DFT results

Task: estimate the r2SCAN result for Sn(SeO4)2 in P-3.
Answer: volume 14.3 Å3/atom